Within DFT-PBEsol, Ni₆Sn₄InBi [Amm2] is found to have a density of electronic states g(E) within roughly 0.4 eV on either side of the Fermi level of 0.513 states/eV per atom.

Within DFT-PBEsol, Au substituting for Ru in RuFeIrSi [F-43m] (25% Au) is found to have a density of electronic states g(E) within roughly 0.4 eV on either side of the Fermi level of 0.861 states/eV per atom, an electron spin polarization in an energy window around E_F of -57.47 %, a total magnetic moment per cell of 14.72 μ_B and a maximum spin magnetic moment on a single atom of 2.897 μ_B.

Within vdW-DF-cx, a neutral niobium vacancy defect (site 3 of 3) in Nb₃VN₄ [P3m1] (32-atom cell) is found to have a density of electronic states g(E) within roughly 0.4 eV on either side of the Fermi level of 0.559 states/eV per atom.

Within DFT-HSE06, a niobium-for-titanium substitution in TiWSi [Pnma] (1 in 8) is found to have a density of electronic states g(E) within roughly 0.4 eV on either side of the Fermi level of 0.357 states/eV per atom.